DFT results

With r2SCAN+rVV10, we obtain for C$_{12}$H$_{26}$N$_{8}$O$_{10}$Pt in P$\bar{1}$ a shear modulus of 8.0 GPa, a Young's modulus of 20.6 GPa, a Poisson ratio of 0.30, a density of 2.10 g/cm³, a hydrostatic bulk modulus of 15.1 GPa and a universal anisotropy index of 2.4.

With r²SCAN, we obtain for La2MgCo9 in R3m a mean Bader basin volume (La) of 19.7 Å³, a mean Bader basin volume (Mg) of 6.3 Å³ and a mean Bader basin volume (Co) of 14.9 Å³.